We ran r²SCAN ΔSCF on r²SCAN+rVV10 geometries on an O atom (in C6H17N2OZr; bonded to H and Zr, and to Zn of the surface; accepting an H bond from O, donating an H bond to O) of the adsorbed product of the step O-Zr(NEtMe)3* + H2O → O-Zr(NEtMe)2(OH)* + HNEtMe (earlier: Zr(NEtMe)4 binds at O-H and loses NEtMe as HNEtMe) on amorphous InGaZnO4 with 6.9 OH groups/nm² (surface concentration Γ = 0.86 nm⁻²) (remark: its lab check passed, but had no case like this; one small patch, and a learned potential made the glass; the surface is metastable, as it has a lower form; the product may have lower forms) and found that its binding energy Eb of the oxygen 1s level with respect to the vacuum level of the surface without adsorbates (calibrated to one measured line) is 535.83 eV, its O 1s binding energy shift relative to the substrate peak is 1.28 eV, its initial-state term of ΔEB(O 1s) relative to the substrate line is 0.45 eV and its final-state component of the O 1s CLS (referenced to the substrate line) is 0.83 eV. We ran transition-state theory on rev-vdW-DF2//r²SCAN+rVV10 on the reaction [C6H6N]* + Mo(PhEt)2 → [C6H6N]Mo(PhEt)* + PhEt (Mo(PhEt)2 = bis(ethylbenzene)molybdenum) at a full inhibitor layer of aniline (bound by aniline → C6H6N* + ½ H2; 4.5 per nm²) on pristine TiN(100) (cell footprint 1.78 nm², gas pressure set to 10 Pa) (remark: not checked against measurements; from a constrained structure, not a true saddle; with estimated vibrations) and found that its log10 k_fwd (k_fwd in s⁻¹, adsorbed reactant) at 250 °C is -47.8. When the bcc W(110) / D513 Ni2Al3(11-20) junction (listed from the bottom up, matched at 9:2 surface cells, strained by up to 1.6%, each crystal's close-packed rows turned from the last one's by 12°) is calculated with RPBE (remark: the same calculation in r2SCAN missed its lab check; an idealized interface), the work of adhesion between bottom W and top Ni2Al3 is 3.35 J m-2. We ran optB88-vdW//r²SCAN+rVV10 on the reaction Hf(NMe2)4 → Hf(NMe2)3* + NMe2* (Hf(NMe2)4 = tetrakis(dimethylamido)hafnium) at a full inhibitor layer of butanoic acid (bound by nPrCOOH → C4H7O2* + ½ H2; 6.3 per nm²) on clean Ru(0001) surface (surface cell area 1.57 nm²) (remark: not checked against measurements; a structure isn't fully relaxed; a surface atom is drawn up, over an unknown barrier; from a constrained structure, not a true saddle; the inhibitors move aside, over an unknown barrier) and found that its TS energy relative to separated reactants is 6.29 eV, its activation energy from the adsorbed state is 7.05 eV and its inhibitor-induced shift in transition-state energy (inhibited minus uninhibited surface, each at its best site) is 8.85 eV. We ran harmonic transition-state theory on RPBE//rev-vdW-DF2 on the dissociation of adsorbed CHCH2OH into adsorbed CCH2OH and H on Ir(111) and found that its log10(k1/s⁻¹), forward step, T = 200 °C is 10.6, its log10(k1/s⁻¹), forward step, T = 300 °C is 11.0, its log10(k1/s⁻¹), forward step, T = 400 °C is 11.3 and its log₁₀(k_−1/s⁻¹), reverse step, per site with θ = 1 for each reacting adsorbate, T = 300 °C is 3.6. We ran transition-state theory on r²SCAN+rVV10 on the reaction Hf(NMe2)4 → Hf(NMe2)3* + NMe2* (Hf(NMe2)4 = tetrakis(dimethylamido)hafnium) at a full inhibitor layer of butanethiol (bound by BuSH → C4H9S* + ½ H2; 6.1 per nm²), less one molecule per cell, on clean Cu(111) surface (cell footprint 1.48 nm², gas pressure set to 10 Pa) (remark: not checked against measurements; a surface atom is drawn up, over an unknown barrier; from a constrained structure, not a true saddle; its electronic state is in doubt; with estimated vibrations) and found that its log10(ν / s⁻¹) of the reaction out of the adsorbed state at 250 °C is 9.9 and its log10 k_fwd (k_fwd in s⁻¹, adsorbed reactant) at 250 °C is -33.4. When Cl-doped amorphous In-Ga-O (one Cl_O, In:Ga = 1:1) (O site, d(Ga–O) = 1.85, 1.88, 2.04 Å in the defect-free cell) is calculated with HSE06 (relaxed in HSE06) (remark: a learned potential made the glass; not checked against measurements; one site in one model), the V_O filling energy per ½Cl2 (charge 0 vacant, +1 occupied, εF at the CBM, negative if energy is released) is -1.78 eV and the V_O filling energy per ½Cl2 (charge +2 vacant, +1 occupied, εF at the CBM, negative if energy is released) is -1.61 eV. When gaseous TiF4(PH3) (name: tetrafluoro(phosphine)titanium) is calculated with ωB97X-D3(BJ), the maximum F-Ti-P angle is 180 degrees. We ran DFT-HSE06 on the complex formed by Sn replacing Si and C replacing Si in α-quartz silica (P3221) (charge +1, spin 1/2, about C1 symmetry, nucleus: Si with 4 O at 1.61 to 1.62 Å, 4.22 Å from the atom with the most spin) (remark: the isotropic part lacks core polarization) and found that its ²⁹Si HFC Axx (principal value of smallest magnitude) is 0.84 MHz, its ²⁹Si principal hyperfine coupling constant (intermediate in magnitude) is 1.31 MHz and its largest-magnitude principal value of the ²⁹Si hyperfine tensor is 1.32 MHz. When zinc-blende-type AlN alloyed with Sc at a cation fraction of 27.1% (unstressed, disorder represented by a single Al35Sc13N48 quasirandom cell) is calculated with DFT (LDA), the a lattice parameter is 4.467 angstrom. We ran HSE06 ΔSCF on an Al atom (bonded to 3 N at 1.81 to 1.82 Å; 2.4 Å from the defect's centre; 5.9 Å into the Al0.25Ga0.75N from the interface at the Ga face (0001) of Al0.25Ga0.75N) at an N vacancy (charge +3; 6.1 Å into the Al0.25Ga0.75N from the interface at the N face (000-1) of Al0.25Ga0.75N) in a stack of Al2O3 on Al0.25Ga0.75N(0001) (remark: atoms' shifts narrowly missed their lab check; one small model of the interface; the glass has partly ordered; the frozen core made Al's shifts 12% off in test molecules) and found that its shift in the aluminum 2p core-electron binding energy from its mean inside the pristine Al0.25Ga0.75N is 1.90 eV. We ran DLPNO-CCSD(T)/CBS//B3LYP-D4 plus ωB97M-V/SMD solvation on Si–Si bond scission by HF2⁻ in water for the silicon model cluster SiH2(OH)–Si(OH)3 (3 added explicit waters, c(etchant) = 1 mol/L, associative path instead of the lowest path located) (remark: this method missed its lab check) and found that its Gibbs free energy barrier at 25 °C (largest rise from the reactants or any preceding minimum) is 92.1 kJ mol⁻¹.